{"compound": "Cu₂SbPS₈", "space_group": "C2, no. 5", "method": "rVV10", "lowest zone-centre optic mode frequency (negative when imaginary) [cm⁻¹]": 51.50}
{"compound": "La₂IBr₅", "space_group": "Cm, no. 8", "method": "SevenNet-l3i5+D3(BJ) (machine-learned potential)", "formation energy from the elements [eV per atom]": -2.21}